1. Nb$_7$Ni$_6$ μ phase: r2SCAN (remark: metallic, and in good metals electrons carry most of the heat) Pugh's ratio B/G 2.23, longitudinal speed of sound 6.09 km/s, transverse wave speed c$_T$ 3.22 km/s, Debye-averaged speed of sound 3.60 km/s, Debye temperature 442 K, minimum lattice thermal conductivity 1.2 W/mK
2. LiTl$_3$Sb$_2$Se$_6$ (C2/m, no. 12): r²SCAN+rVV10 ω$_p$ 2.72 eV, √⟨v_F²⟩ 4.28 ×10⁵ m/s, ρλ 30.2 ×10⁻¹⁶ Ω m², lowest free-carrier plasma energy 2.27 eV, largest intraband plasma frequency 2.99 eV, electrical resistivity times electron mean free path (ρ·λ) for transport along the best axis 25.0 ×10⁻¹⁶ Ω m²
3. BaPtZn4 (Pmma): r2SCAN V/N 21.2 Å³/atom
4. Sr-Hg compound SrHg (Pm$\bar{3}$m, no. 221): r2SCAN mean atoms-in-molecules (AIM) basin volume for Sr 21.4 Å3, mean atoms-in-molecules (AIM) basin volume for Hg 41.1 Å3
5. RbLa$_2$Ti$_2$NbO$_{10}$ (P4mm, no. 99): r²SCAN shifted to the HSE06 gap absorption threshold for vertical transitions at α = 1 μm⁻¹ 4.29 eV, calculated absorption onset energy minus bandgap 0.96 eV, absorption threshold for vertical transitions at α = 10 μm⁻¹ 4.87 eV, α at 589 nm (direct transitions only) 0.00 per μm, theoretical maximum power conversion efficiency of a 0.5 μm thick solar cell from direct absorption 0.2 %
6. C$_{13}$H$_{15}$NO$_4$ (P$\bar{1}$, no. 2): r²SCAN+rVV10 shifted to the HSE06 gap n(589 nm) at 23° from the a axis 1.53, n (λ = 589 nm, E at 28° to b) 1.87, n at 589 nm along the indicatrix axis 23° from the crystallographic c axis 1.94
7. SrFe$_2$Cl$_8$ (strontium iron chloride) (C2/c, no. 15): r²SCAN+U+rVV10 shifted to the HSE06 gap n(589 nm) nearly ⊥ bc 1.79, n at 589 nm along the indicatrix axis 10° from the crystallographic c axis 1.86, refractive index along the b axis at 589 nm 1.93
8. C1 Fe1 In1 Mn2 (P4/mmm, tetragonal): r2SCAN shortest Fe–C distance 1.94 Å, shortest Mn–C distance 2.05 Å, shortest Mn–In distance 2.82 Å
9. Ta$_3$Te$_4$Se$_2$ (C2/m, no. 12): r²SCAN+rVV10 (remark: metallic, and in good metals electrons carry most of the heat) Pugh's ratio B/G 1.48, longitudinal speed of sound 2.85 km/s, transverse wave speed c$_T$ 1.70 km/s, Debye-averaged speed of sound 1.88 km/s, Debye temperature 191 K, minimum lattice thermal conductivity 0.40 W/mK
10. LiAgV$_2$O$_4$F$_4$ (P2/c, no. 13): r²SCAN shifted to the HSE06 gap refractive index extrapolated to infinite wavelength 2.16, high-frequency dielectric constant 4.66, real refractive index (589 nm) 2.30, birefringence in the long-wavelength limit 0.165, optical birefringence at 589 nm 0.226, V$_d$ 9.0
11. Ti-Au-In compound Ti$_4$AuIn (Cmmm, no. 65): r2SCAN bandwidth of hyperbolic dispersion 0.00 eV, average interband ε₂ between 800 and 2500 nm 41
12. Ba2PtAuZn (P21/m): r2SCAN ε″ (interband, 3 eV) 7.8, ε″ (interband, 5 eV) 4.8